{"formula": "NbPt2Cu", "sg": "P4/mmm", "xc": "r2SCAN", "mean Bader atomic volume of niobium [Å³]": 12.5, "mean Bader atomic volume of platinum [Å³]": 18.1, "mean Bader atomic volume of copper [Å³]": 10.6}
{"formula": "Y3AuAl3", "sg": "C2/m", "xc": "r2SCAN", "mean Bader atomic volume of yttrium [Å³]": 17.9, "mean Bader atomic volume of gold [Å³]": 34.6, "mean Bader atomic volume of aluminum [Å³]": 25.3}
{"formula": "Tl₂HgCl₄", "sg": "Pbam, no. 55", "xc": "r2SCAN+rVV10", "valence-band separation Ev1 − Ev2 [eV]": 0.16}
{"formula": "Ag₂TeO₃", "sg": "C2/m, no. 12", "xc": "HSE06", "calculated energy gap [eV]": 3.12}
{"formula": "Y₄Te₃", "sg": "I4̄3d, no. 220", "xc": "r2SCAN+rVV10", "Vzz(Y) [×10²¹ V/m²]": 0.59, "Y quadrupolar asymmetry parameter ηQ": 0.00, "Vzz(Te) [×10²¹ V/m²]": 8.27, "Te quadrupolar asymmetry parameter ηQ": 0.00}
{"formula": "ordered Sc₂Sn₀.₅Ge₀.₅C", "sg": "P6̄m2, no. 187", "xc": "r2SCAN", "bare plasma frequency ωpl [eV]": 4.76, "RMS Fermi velocity [×10⁵ m/s]": 8.50, "electrical resistivity times electron MFP [×10⁻¹⁶ Ω m²]": 20.4, "ωp,min [eV]": 0.62, "largest principal plasma frequency [eV]": 5.82, "product of resistivity and electron mean free path along the most favourable axis [×10⁻¹⁶ Ω m²]": 13.7}
{"formula": "K₃VO(CO₃)(O₂)₂", "sg": "Cm, no. 8", "xc": "r2SCAN", "electron effective mass me* at 13° from c [mₑ]": 11, "electron m* (∥ b) [mₑ]": 16, "me* at 13° from the (100) plane normal [mₑ]": 27}
{"formula": "GdAgS₂", "sg": "P4₁2₁2, no. 92", "xc": "r2SCAN", "⟨q_Bader⟩(Ag) [e]": 0.39, "⟨q_Bader⟩(Gd) [e]": 1.95, "⟨q_Bader⟩(S) [e]": -1.17}